Simulation summary

a-InGaZnO4 (cooling rate 3 K/ps), Ga atom (bonded to 4 O; 3.61 Å from the defect) at an O vacancy holding two H (charge 0; as two H on metals; the missing O was bonded to 1 In, 1 Ga and 1 Zn; nearest metals Zn at 2.1 Å, In at 2.1 Å, Zn at 2.7 Å, Ga at 3.0 Å and Ga at 3.1 Å); LAK on r²SCAN geometries (remark: such values missed their lab check; a learned potential made the glass); ⁷¹Ga NMR quadrupolar coupling parameter C_Q: 23.4 MHz